the gas-phase reaction Ti(tBu)Cl3 → TiHCl3 + Me2C=CH2 by PBE0-D3(BJ) (remark: not checked against measurements) → ΔH_298K for the reaction 145.4 kJ mol⁻¹, reaction entropy at 298 K and 1 bar 170 J/(mol K)
polar dissociation of an isolated IrI(CO)3 molecule to Ir(CO)3⁺ and I⁻ by electron impact by CCSD(T)//ωB97X-D3(BJ) (remark: not checked against measurements) → thermochemical threshold Eth(0 K) 7.67 eV
Ca-doped tetragonal (P42/nmc) Hf0.5Zr0.5O2 with Ca on 3.12% of cation sites and compensating vacancies on 1.56% of O sites, zero pressure, one Zr16Hf15CaO63 SQS by PBEsol (remark: not checked against measurements) → mean optical dielectric constant 5.32
aqueous conversion of [In(C4H5NO4)(H2O)4]⁺ (capped octahedral, singlet, ligand bound by 1 amine N and 2 carboxyl O) to [In(C4H5NO4)(H2O)3]⁺ (octahedral, singlet, ligand bound by 1 amine N and 2 carboxyl O), balanced by liquid water; ligand, in any protonation state: iminodiacetate by ωB97M-V/SMD//B3LYP-D4 with 12 explicit outer waters and a learned potential's vibrations (remark: not checked against measurements; unsure by about 10 kJ/mol) → Gibbs energy change under standard-state conditions at 25 °C 13.0 kJ mol⁻¹
Ir(111) with 1.0 Br per nm² on its terrace, etch step *IrBr2 + *Br → IrBr3(g) (the Ir is an adatom, and takes Br from the terrace), 1.02 nm² cell by r2SCAN+rVV10 (remark: not checked against measurements; a higher saddle may lie on the way) → activation energy 0.36 eV
monoclinic HfO2 in P21/c, N on O's site next to N on O's site, charge +3, spin 1/2, on the O site with 3 Hf at a mean 2.08 Å and the O site with 3 Hf at a mean 2.08 Å, about C1 symmetry, nucleus: Hf with 6 O at 2.03 to 2.23 Å and 1 N at 2.46 Å, 2.46 Å from the atom with the most spin by DD-PBE0 on HSE06 geometries (remark: the isotropic part lacks core polarization) → isotropic hyperfine coupling constant of ¹⁷⁷Hf 20.6 MHz, b(¹⁷⁷Hf) in A∥ = a + 2b 3.10 MHz
SiFI3(ads) on TaSi2(10-12) with Si termination by optB88-vdW//rev-vdW-DF2 (remark: the same calculation in rev-vdW-DF2 missed its lab check on binding energies) → harmonic-oscillator adsorption free energy at 10 Pa, 200 °C 0.58 eV, harmonic-oscillator adsorption free energy at 10 Pa, 300 °C 0.85 eV, harmonic-oscillator adsorption free energy at 10 Pa, 400 °C 1.11 eV
cubic BAs in F-43m, vacancy of B, charge -3, atom: As with 3 B at 2.07 to 2.08 Å, 2.0 Å from the defect by HSE06 ΔSCF on r2SCAN geometries (remark: such values missed their lab check) → As 3d XPS chemical shift relative to the defect-free host -2.60 eV